First-principles data

When LaNiRhSi2 (I-4m2) is calculated with r2SCAN meta-GGA, the states at the Fermi level per eV per atom of its element (La 5d) is 0.65, the states at the Fermi level per eV per atom of its element (La 4f) is 0.070, the states at the Fermi level per eV per atom of its element (Ni 3d) is 0.57, the states at the Fermi level per eV per atom of its element (Rh 4d) is 0.60 and the states at the Fermi level per eV per atom of its element (Si 3p) is 0.32.